| Crystal | Symmetry | System | Theory | Remark | Result |
|---|---|---|---|---|---|
| vanadium boride (V3B2) | P4/mbm, no. 127 | Sn on the vanadium site (Sn_V) (12-fold site), 1 of 18 replaced | SOGGA | - | near-Fermi-level density of states (DOS, window half-width ≈ 0.4 eV) 0.412 states/eV per atom |
| lanthanum germanide (LaGe3) | R-3m, no. 166 | - | PBEsol | - | near-Fermi-level density of states (DOS, window half-width ≈ 0.4 eV) 0.485 states/eV per atom |
| WSi5C6 | Pmm2 | - | r²SCAN | - | near-Fermi-level density of states (DOS, window half-width ≈ 0.4 eV) 0.184 states/eV per atom |
| CrV2WN4 | P-6m2 | S substituting for N (next to 3 V and 3 W), 1 in 16 | vdW-DF-cx | - | near-Fermi-level density of states (DOS, window half-width ≈ 0.4 eV) 0.531 states/eV per atom |
| scandium carbide (Sc5C) | R-3m, no. 166 | - | TM | - | near-Fermi-level density of states (DOS, window half-width ≈ 0.4 eV) 1.295 states/eV per atom |
| orthorhombic NiTiSi | - | neutral Si on the Ni site (Si_Ni), 24-atom supercell | r2SCAN+rVV10 | - | near-Fermi-level density of states (DOS, window half-width ≈ 0.4 eV) 0.536 states/eV per atom |
| La2NiAl4Ge2 | I4/mmm | Ca substituting for La, 1 in 8 | r2SCAN+rVV10 | - | near-Fermi-level density of states (DOS, window half-width ≈ 0.4 eV) 0.411 states/eV per atom |
| platinum indium phosphide (Pt4InP) | P4/mmm, no. 123 | neutral Pt on the In site (Pt_In), 24-atom supercell | TM | - | near-Fermi-level density of states (DOS, window half-width ≈ 0.4 eV) 0.423 states/eV per atom |
| SnGe11 | Pm | P substituting for Ge (site 1 of 11), 1 in 44 | r²SCAN | doubtful | near-Fermi-level density of states (DOS, window half-width ≈ 0.4 eV) 0.103 states/eV per atom |
| tantalum niobium molybdenum phosphide (TaNbMo5P7) | P3m1, no. 156 | - | r2SCAN+SOC | - | near-Fermi-level density of states (DOS, window half-width ≈ 0.4 eV) 0.414 states/eV per atom |
| Pd3Te4 | C2/m | neutral Pd vacancy (8-fold site), 28-atom cell | PBEsol | - | near-Fermi-level density of states (DOS, window half-width ≈ 0.4 eV) 0.524 states/eV per atom |
| VRh intermetallic | P4/mmm, no. 123 | Cd on the Rh site (Cd_Rh), 1 of 16 replaced | SG4 | - | near-Fermi-level density of states (DOS, window half-width ≈ 0.4 eV) 1.018 states/eV per atom |
| AuIn2 | Fm-3m | Ag substituting for In, 12.5% Ag | PBEsol | - | near-Fermi-level density of states (DOS, window half-width ≈ 0.4 eV) 0.370 states/eV per atom |
| 1T-silicon ditelluride | - | - | HSE06 | doubtful | near-Fermi-level density of states (DOS, window half-width ≈ 0.4 eV) 0.282 states/eV per atom |
| lanthanum yttrium lutetium silicide (LaY6LuSi8) | Cm, no. 8 | - | mBEEF | - | near-Fermi-level density of states (DOS, window half-width ≈ 0.4 eV) 0.576 states/eV per atom; alloy formation enthalpy from the Cm parent compounds LaY3Si4 and Y3LuSi4 -2.709 meV/atom |
| CsCu4S3 | P4/mmm | - | PBEsol | - | near-Fermi-level density of states (DOS, window half-width ≈ 0.4 eV) 0.502 states/eV per atom |
| CoPt4 | I4/mmm | Fe substituting for Co, 1 in 5 | SOGGA | - | near-Fermi-level density of states (DOS, window half-width ≈ 0.4 eV) 1.251 states/eV per atom; spin polarization near E_F -13.82 %; net μ_spin per cell 15.32 Bohr magnetons; maximum site-projected spin moment 3.046 Bohr magnetons |
| La5InTe4 | I4/m | Se substituting for Te, 1 in 16 | HSE06 | - | near-Fermi-level density of states (DOS, window half-width ≈ 0.4 eV) 0.365 states/eV per atom |
| barium magnesium gold germanide (Ba2MgAu4Ge3) | C222, no. 21 | - | optB88-vdW | - | near-Fermi-level density of states (DOS, window half-width ≈ 0.4 eV) 0.441 states/eV per atom |
| Co7NiCu4 intermetallic | P3m1, no. 156 | Pd on the Co site (Pd_Co) (site 4 of 7), Pd doping level: 4.76% | HISS | doubtful: the cell isn't fully relaxed | near-Fermi-level density of states (DOS, window half-width ≈ 0.4 eV) 0.251 states/eV per atom; spin polarization near E_F -12.89 %; net μ_spin per cell 43.01 Bohr magnetons; maximum site-projected spin moment 2.318 Bohr magnetons |
| CaYAuSn intermetallic | F-43m, no. 216 | Zr on the Ca site (Zr_Ca), Zr doping level: 12.5% | PBEsol | - | near-Fermi-level density of states (DOS, window half-width ≈ 0.4 eV) 0.469 states/eV per atom |
| indium gold antimonide (InAu2Sb) | Pm, no. 6 | Zn on the In site (Zn_In), 1 of 8 replaced | r²SCAN | - | near-Fermi-level density of states (DOS, window half-width ≈ 0.4 eV) 0.384 states/eV per atom |
| ZrPtIn5 intermetallic | P4/mmm, no. 123 | Pd on the Pt site (Pd_Pt), 1 of 4 replaced | HSE06 | - | near-Fermi-level density of states (DOS, window half-width ≈ 0.4 eV) 0.378 states/eV per atom |
| calcium lanthanum aluminum nitride (Ca2LaAlN) | P4/mmm, no. 123 | neutral La on the Ca site (La_Ca), 30-atom supercell | r²SCAN | - | near-Fermi-level density of states (DOS, window half-width ≈ 0.4 eV) 0.660 states/eV per atom |
| germanium (Ge) | - | substitutional Rh (Rh_Ge), 1 of 32 replaced | PBEsol | - | near-Fermi-level density of states (DOS, window half-width ≈ 0.4 eV) 0.163 states/eV per atom |
| Ag6InSn intermetallic | P-6m2, no. 187 | - | HSE06 | doubtful | near-Fermi-level density of states (DOS, window half-width ≈ 0.4 eV) 0.228 states/eV per atom |
| V3Mo intermetallic | Fm-3m, no. 225 | W on the Mo site (W_Mo), 1 of 8 replaced | LDA | - | near-Fermi-level density of states (DOS, window half-width ≈ 0.4 eV) 1.395 states/eV per atom |
| hexagonal magnesium diboride | - | - | HISS | - | near-Fermi-level density of states (DOS, window half-width ≈ 0.4 eV) 0.152 states/eV per atom |
| platinum nickel antimonide (PtNi12Sb3) | P4/mmm, no. 123 | Zn on the Ni site (Zn_Ni) (site 5 of 5), Zn doping level: 8.33% | optB86b-vdW | - | near-Fermi-level density of states (DOS, window half-width ≈ 0.4 eV) 1.085 states/eV per atom |
| TaZr7C4N4 | Pm, no. 6 | neutral interstitial O (O_i), 32-atom supercell | PBEsol | - | near-Fermi-level density of states (DOS, window half-width ≈ 0.4 eV) 0.291 states/eV per atom |
| ScAg2Sb | P4/mmm | neutral Ag-on-Sc antisite, 32-atom cell | PBEsol | - | near-Fermi-level density of states (DOS, window half-width ≈ 0.4 eV) 0.398 states/eV per atom |
| θ-CuAl2 | - | Sb on the Al site (Sb_Al), Sb doping level: 6.25% | r²SCAN | - | near-Fermi-level density of states (DOS, window half-width ≈ 0.4 eV) 0.286 states/eV per atom |